First-principles data

SrBi4Ti4O15 (Cmc21); DFT-r2SCAN; total magnetic moment per atom 0.00 μ_B/atom
K2(N3)Br (R-3m); DFT-HSE06; total magnetic moment per atom 0.00 μ_B/atom
cubic Mg6Cd2O (No. 225); r2SCAN+rVV10; total magnetic moment per atom 0.00 μ_B/atom
Ti3WC4 (R-3m); DFT-PBEsol; total magnetic moment per atom 0.00 μ_B/atom